Simulation summary

trigonal Ga3In2N6Y (space group P3m1)
functional: PET-OMAD-S (machine-learned potential)
formation energy: -0.5 eV/atom

cubic BaPb3 (space group Pm-3m), lattice fixed to that of CaPb3
functional: DFT-LDA
remark: doubtful
density of states within about 0.2 eV of the Fermi level: 0.236 states/eV per atom
mean Fermi velocity: 5.238 10⁵ m/s

HfZrTiN3 (space group P3m1)
functional: MACE-MPA-0 (machine-learned potential)
formation energy: -1.8 eV/atom

tetragonal Ba4CdO5 (space group I4/mmm)
functional: SevenNet-0 (machine-learned potential)
formation energy: -2.2 eV/atom

orthorhombic C9Si7 (space group Pmm2), external pressure of 2 GPa
functional: rVV10
density of states within about 0.4 eV of the Fermi level: 0.070 states/eV per atom

Al3B5As8 (space group Pm), at 6 GPa
functional: PBE+D3(BJ)
calculated band gap: 0.0 eV

orthorhombic Ba3O9Ti2Zr (space group Pmm2), under uniaxial strain of -1.6% in the [010] direction
functional: GGA-PBEsol
energy relative to the unstrained cell: 2.850 meV/atom
uniaxial stress, positive in tension: -4.110 GPa

hexagonal AlB2Sb3 (space group P-6m2)
functional: PBEsol+D3(BJ)
density of states within about 0.4 eV of the Fermi level: 0.329 states/eV per atom